ZrSi4C5 (P3m1) by GFN1-xTB (tight binding) -> electron effective mass m* 3.73 m0
rhombohedral ScAlO3 (R32), in the GaAlO3 lattice by AM05 (remark: doubtful) -> electron effective mass m* 5.96 m0
orthorhombic P2O5 (Fdd2) by GGA-PBEsol -> electron effective mass m* 0.55 m0
monoclinic HfO2 (P21/c) by GGA-PBEsol -> electron effective mass m* 1.26 m0
Na2Hf3Cl8 (R3m), +4.5% biaxial strain in the (11-20) plane, other dimensions held by GGA-PBEsol (remark: doubtful: the gap is so narrow that the bands may be inverted) -> electron effective mass m* 0.72 m0
cubic Na2KTlF6 (Fm-3m) by PBE+U -> electron effective mass m* 0.65 m0
monoclinic ordered Sn0.25Ge0.25Si0.5O2 (Pm), uniaxial [001] strain of +1.6% by r²SCAN -> electron effective mass m* 0.36 m0
monoclinic MgLa2TiO6 (P2_1/c) by LDA -> electron effective mass m* 2.08 m0
monoclinic ordered SnSe1.25S0.75 (Cm) by PBE+D3(BJ) (remark: doubtful) -> electron effective mass m* 0.41 m0
trigonal HfSnS3Se (P3m1), uniaxial [1-100] strain of +1.2% by rev-vdW-DF2 (remark: doubtful) -> electron effective mass m* 0.45 m0
rhombohedral Mg2TiGeO6 (R3), biaxial ε∥ = -1.6%, (0001) plane by GGA-PBE -> electron effective mass m* 1.45 m0
hexagonal InTe (P-6m2), biaxial ε∥ = -0.75%, (0001) plane by r²SCAN -> electron effective mass m* 0.34 m0; vs experiment: unstrained InTe (tetragonal, I4/mcm): electron mass 0.09 m_e
orthorhombic BaSrZrPbO6 (Pmmm), in the BaSrZrTiO6 lattice by r²SCAN -> electron effective mass m* 0.33 m0
monoclinic NiPS3 (C2/m), biaxial ε∥ = -0.5%, (001) plane by rev-vdW-DF2 (remark: doubtful) -> electron effective mass m* 1.09 m0
HfSn3O8 (Pmmm) by GGA-PBEsol -> electron effective mass m* 0.19 m0
trigonal ordered SnS0.5Se1.5 (P-3m1), +3% biaxial strain in (0001), no Poisson relaxation by PBE+D3(BJ) -> electron effective mass m* 0.09 m0
BaSrHf2O6 (Imm2), at 20 GPa by GLLB-SC -> electron effective mass m* 0.65 m0
CdSnO2 (P21/m), at 3 GPa by PBE+D3(BJ) (remark: doubtful: the gap is so narrow that the bands may be inverted) -> electron effective mass m* 0.36 m0
SiS2-type BeCl2 by PBEsol+D3 -> electron effective mass m* 0.38 m0
demicheleite-(Br) (BiSBr) by revPBE+D3(BJ) -> electron effective mass m* 0.39 m0
HfZrGe2O8 (I-4) by GGA-PBEsol -> electron effective mass m* 0.85 m0
rhombohedral Cu4SnAs10 (R3m) by LAK -> electron effective mass m* 0.18 m0
Zn4GeSiO8 (I-4), +1.5% uniaxial strain along [100] by GGA-PBE -> electron effective mass m* 0.30 m0
SnGe2SiO8 (Pm), -1.5% uniaxial strain along [010] by GGA-PBEsol -> electron effective mass m* 0.27 m0